First-principles data

Task: estimate the r2SCAN+rVV10 result for the reaction Mg-O + H2O → Mg-OH + H-O of one molecule with one Mg-O bond in amorphous CaMgSi2O6 (at one 2.02 Å bond picked for a low transition state and for a low product, with the attacked Mg bonded to 5 O, and the leaving O to 1 Si, 1 Mg and 1 Ca at angles of 88° and 118° to the bond, with the molecule beside it, before it reacts) (remark: a learned potential made the glass; other bonds change too).
Answer: net atomic charge on the attacked Mg (Bader) 1.69 e, Bader effective charge of the departing O atom -1.61 e, atoms-in-molecules (AIM) net charge of the molecule's oxygen -1.38 e and atoms-in-molecules (AIM) net charge of the transferred hydrogen 0.65 e

Task: estimate the r2SCAN+rVV10 result for the reaction Mg-O + H2O → Mg-OH + H-O of one molecule with one Mg-O bond in amorphous MgAl2O4 (at one 2.14 Å bond picked for a low product, with the attacked Mg bonded to 5 O, and the leaving O to 2 Al and 2 Mg at angles of 106°, 116° and 130° to the bond, at the transition state) (remark: a learned potential made the glass; other bonds change too).
Answer: net atomic charge on the attacked Mg (Bader) 1.68 e, Bader effective charge of the departing O atom -1.64 e, atoms-in-molecules (AIM) net charge of the molecule's oxygen -1.40 e and atoms-in-molecules (AIM) net charge of the transferred hydrogen 0.64 e

Task: estimate the r2SCAN+rVV10 result for the reaction Mg-O + H2O → Mg-OH + H-O of one molecule with one Mg-O bond in amorphous phase of MgSiO3 (at one 3.04 Å bond picked as typical, with the attacked Mg bonded to 5 O, and the leaving O to 2 Si at angles of 77° and 149° to the bond, in the product) (remark: a learned potential made the glass; other bonds change too; the attacked bond doesn't fully break).
Answer: net atomic charge on the attacked Mg (Bader) 1.71 e, Bader effective charge of the departing O atom -1.54 e, atoms-in-molecules (AIM) net charge of the molecule's oxygen -1.44 e and atoms-in-molecules (AIM) net charge of the transferred hydrogen 0.68 e